First-principles data

Formula & Symmetry & Case & Theory & Result \\
\hline
SrZnO$_2$ (strontium zinc oxide) & R$\bar{3}$m & pressure: 6 GPa & HSE06 & lattice parameter a 3.668 Å; length of lattice vector c 17.86 Å; volumetric mass density 4.429 g cm⁻³; average nearest-neighbour interatomic distance 1.911 Å; shortest Zn–neighbor distance in the first coordination shell 1.729 Å; longest Zn–neighbour distance in the first coordination sphere 1.729 Å \\
Zn$_3$CdS$_4$ & Amm2 & -0.8% isotropic strain within the (001) plane & r2SCAN & lattice parameter a 3.853 Å; b-axis lattice constant 7.741 Å; length of lattice vector c 11.17 Å; volumetric mass density 4.354 g cm⁻³; average nearest-neighbour interatomic distance 2.354 Å; shortest Cd–neighbor distance in the first coordination shell 2.484 Å \\